First-principles data

| compound | space group | system | method | calculated bandgap [eV] | lab value |
|---|---|---|---|---|---|
| Ca2SSe | R-3m, No. 166 | +0.75% uniaxial strain along [0001] | DD-PBE0 | 3.34 | - |
| ScInN2 | R3m | - | DD-RSH-CAM | 2.32 | - |
| SrMg4Sc | F-43m, No. 216 | - | HSE06 hybrid DFT | 0.00 | - |
| Pt3SSe2Te3 | P3m1, No. 156 | - | HSEsol+SOC | 0.00 | - |
| MgCdZn3Se5 | R3m, No. 160 | - | HSE06 hybrid DFT | 2.12 | - |
| Ba2LaNbO6 | C2/m, No. 12 | +2% uniaxial strain along [100], other dimensions held | HSE06 hybrid DFT | 4.59 | - |
| CsRbNa2Ti2O6 | Amm2, No. 38 | +2.4% uniaxial strain along [100] | WC | 3.53 | - |
| Sr2LiO2Br | R-3m, No. 166 | - | HISS+SOC | 5.06 | - |
| BaMgC2O6 | R-3, No. 148 | - | HSE06 hybrid DFT | 6.39 | - |
| Hf3SnO8 | P2, No. 3 | - | SOGGA11 | 4.03 | - |
| PdSi2 | Fm-3m, No. 225 | on the lattice of PdAl2 | HSE06 hybrid DFT | 0.00 | - |
| CaLa2SnN | P4/mmm | - | HSE12s | 0.00 | - |
| HfZrSnSe6 | P312 | -1.5% biaxial strain in the (0001) plane, other dimensions held | HSE06+D3(BJ) | 0.39 | - |
| Sc2LuAlO6 | R-3, No. 148 | - | HSE06 hybrid DFT | 6.25 | - |
| RuSn2 | I4/mcm, No. 140 | +0.8% biaxial strain in the (100) plane | revTPSS | 0.00 | - |
| arsenopyrite-type FeAsSe | - | - | DD-RSH-CAM | 0.69 | band gap 0.6 eV (arsenopyrite type, ceramic, thermal gap, from resistivity at 600-900 K, resistivity vs temperature) |
| wurtzite-derived Mg2SbN3 | Cmc21 | - | GW (G0W0@r2SCAN) | 2.90 | - |
| Sc6YGaO12 | R-3, No. 148 | - | rVV10 | 4.28 | - |
| Ba2ScNbO6 | C2/m, No. 12 | on the lattice of Sr2ScNbO6 | DFT-LDA | 2.77 | - |
| Cu5Sn2 | P4/mmm, No. 123 | on the lattice of Pt5Sn2 | HSE06 hybrid DFT | 0.00 | - |
| HgBe4S5 | I-4m2 | -2% uniaxial strain along [110] | PBE0 | 3.79 | - |
| Sr2RhAl | R3m, No. 160 | - | HISS+SOC | 0.00 | - |
| Li4BrCl3 | Amm2, No. 38 | - | M05-2X | 8.98 | - |
| chalcopyrite zinc germanium diarsenide | - | - | HSE06 hybrid DFT | 0.98 | band gap 1.15 eV (chalcopyrite, at Γ) |